Calculated properties

hybrid DFT (HSE06) predicts that LiYOSe (P4/nmm) has a calculated band-gap energy of 3.54 eV.